Q: What does TM give for Fe6O (P-31m)?
A: The mean density of states in a window of roughly ±0.2 eV centred on EF is 0.772 states/eV per atom, the spin polarisation of the electronic states near the Fermi level is -65.64 % and the largest atomic spin magnetic moment is 2.713 μB.

Task: estimate the DFT (PBEsol) result for tetragonal CoHf8 (I4/mmm).
Answer: mean density of states in a window of roughly ±0.2 eV centred on EF 1.370 states/eV per atom

Task: estimate the HSE06 hybrid DFT result for orthorhombic Ir2W3Zr3 (Pmm2).
Answer: mean density of states in a window of roughly ±0.2 eV centred on EF 0.491 states/eV per atom

Task: estimate the DFT (PBEsol) result for hexagonal CuNb2 (P63/mmc).
Answer: mean density of states in a window of roughly ±0.2 eV centred on EF 0.895 states/eV per atom

Q: What does N12 give for rhombohedral Sn4AuNi2 (R-3m) (at p = 4 GPa)?
A: The mean density of states in a window of roughly ±0.2 eV centred on EF is 0.360 states/eV per atom.

Task: estimate the HSE12 result for trigonal Sb2AlNAs2 (P-3m1).
Answer: mean density of states in a window of roughly ±0.2 eV centred on EF 0.168 states/eV per atom

Q: What does MS-PBEl give for TiIr2B4 (Immm)?
A: The mean density of states in a window of roughly ±0.2 eV centred on EF is 0.295 states/eV per atom.

Task: estimate the r2SCAN meta-GGA result for HfZrAg (P4/mmm).
Answer: mean density of states in a window of roughly ±0.2 eV centred on EF 0.440 states/eV per atom, Voigt–Reuss–Hill shear modulus 49.39 GPa, Hill-averaged Young's modulus 129.6 GPa, relative total energy (P4/nmm phase taken as zero) -0.48 meV per atom, Voigt-Reuss-Hill Poisson ratio ν_VRH 0.312 and longitudinal wave velocity of the polycrystalline aggregate 4.242 km/s